Simulation summary

With r²SCAN+rVV10, we obtain for initially bare Ag(111), after adsorbing 4.6 Br per nm² (0.86 nm² cell) (remark: from a provisional projection) an average back-bond ICOHP to Ag before surface modification (bonds that stay intact, surface Ag that receives 1 added Br) of -0.62 eV and an average back-bond ICOHP to Ag after surface modification (unbroken bonds, surface Ag with 1 added Br) of -0.60 eV.